First-principles data

Mo2SSe2Te [R3m, No. 160], (0001) plane strained biaxially by +2.4%, remaining dimensions unchanged
functional: rVV10
ΔE vs. the undeformed cell: 14.84 meV atom⁻¹
half-trace of the in-plane stress tensor (compression negative): 4.351 GPa